crystal, system, functional, remark, result
"RuAl (110) surface, bare before adsorption, with 8.0 × 10¹⁴ I atoms/cm² adsorbed", "reaction 1/2 I2(g) → I(surface), 1.00 nm² cell", RPBE//r²SCAN+rVV10, r2SCAN+rVV10 missed its lab check; r2SCAN+rVV10's magnetism here may be an artefact, "average reaction energy from zero to this coverage -1.00 eV; incremental reaction energy, averaged from 4.0 per nm² up to this coverage -0.37 eV"
isolated neutral Ti–Ag diatomic system, "lowest electronic state found, relative to the separate atoms", scalar-relativistic MP2, "not checked against measurements; less sure, as one determinant describes the pair poorly", interaction energy at a separation of 2.2 Å -0.604 eV
"Si(001)-(2×1):H surface with SB steps of the rebonded type, bare only at the reaction site", "reaction SbH3(g) → SbH2* + H* (dissociative adsorption) at two neighbouring rebonded atoms at a step's foot (bare Si and bare Si), 4.73 nm² cell", HSE06-D3(BJ)//r²SCAN+rVV10, not checked against measurements, product energy referenced to the separated reactants -3.04 eV
Cl⁻ formation from gas-phase HfCl(NH3)⁻ by neutral loss of Hf(NH3), -, ωB97M-V//ωB97X-D3(BJ), not checked against measurements; a ground state's spin is unsure; more diffuse functions might bind the anion more, E_diss at 0 K 2.13 eV
cyclo[CH(O)CH2CHCHCHCH]_ads → cyclo[CH(O)CHCHCHCHCH]_ads + H_ads at the rhodium (111) surface, -, optB88-vdW//rev-vdW-DF2, not checked against measurements, reaction energy with each species adsorbed separately -0.43 eV
Q³ α-cristobalite SiO2(101) surface (4.9 SiOH nm⁻²), "band of the Mo-O stretch of O bonded to Mo and Si (mixed with the Si-O stretch of O bonded to Mo and Si; one mode per cell) at the reacting site before the step O-MoCl4* + NH3 → O-MoCl3(NH2)* + HCl (earlier: MoCl5 binds at O-H and loses Cl as HCl), 1.6 nm² cell", rev-vdW-DF2, such values missed their lab check in r2SCAN+rVV10, harmonic vibrational frequency 921 cm^-1
formation of Mo(NH)Cl* and HCl* from Mo(NH)Cl2* and H* on the (001) facet of β-Mo2N terminated by both molybdenum and nitrogen, -, RPBE//rev-vdW-DF2, "the saddle is only one stage's, and another may be higher; DFT didn't follow the whole path", activation energy relative to the separately adsorbed reactants 2.40 eV
clean (110) facet of W, "bis(acetylacetonato)dioxomolybdenum adsorbed on a full inhibitor layer of aniline (bound by aniline → C6H6N* + ½ H2; 2.0 per nm²), 1.48 nm² cell", transition-state theory on rev-vdW-DF2//r²SCAN+rVV10, not checked against measurements; with estimated vibrations, Arrhenius activation energy for molecular desorption (250 °C) 4.12 eV; log10 of the first-order rate constant for molecular desorption in s⁻¹ at 150 °C -26.2; log10 of the first-order rate constant for molecular desorption in s⁻¹ at 250 °C -16.8; log10 of the first-order rate constant for molecular desorption in s⁻¹ at 350 °C -10.5
"aqueous [Ge(OH)3(H2O)2]⁺/[Ge(OH)3]⁻ redox couple (2 e⁻, 2 H2O released on reduction)", -, PBE0-D3(BJ)/SMD//B3LYP-D4 with no outer waters and a literature proton hydration energy, the same calculation in ωB97M-V/SMD missed its lab check; the method's mean absolute error on like measurements is 0.38 V, standard-state reduction potential referenced to SHE -0.24 V
F at 12.3 atoms per nm² sandwiched by MnP-type NiSi(010) on either side, "listed from the bottom up, close-packed rows parallel", PBEsol, the same calculation in r2SCAN missed its lab check; an idealized interface; a small or negative work is unsure, minimum work of separation 0.14 J/m2
"Mn at the Cu/TaN coincidence phase boundary, (111) plane of Cu against the Ta-terminated (0001) plane of WC-type TaN", "one solute atom per 0.66 nm², matched at 4:3 surface cells, rotated by 30°, TaN strained by -0.6% and -0.6%", PBEsol, "the same calculation in r2SCAN missed its lab check; an idealized interface, with no sites tried inside the TaN; the conductor would break within itself first", "effect of solute on work of separation, per solute atom, Rice-Wang (positive = cohesion-enhancing, negative = embrittling), Cu-side fracture surface carrying the solute 0.10 eV"
"thermal ALD of Mo on Mo(110) from MoBr4, then CH3CH2I, then H2", "doses: 10 Pa for 2 s then 100 Pa for 10 s then 100 Pa for 10 s, with 5 s purges", a mean-field microkinetic model on rev-vdW-DF2 (worse than guessing on published processes), "this model missed its lab check; no growth of Mo; that may be false, as this functional puts deposition too far uphill", net Mo gain per ALD cycle at a substrate temperature of 200 °C 0.00 atoms/nm²; net Mo gain per ALD cycle at a substrate temperature of 300 °C 0.00 atoms/nm²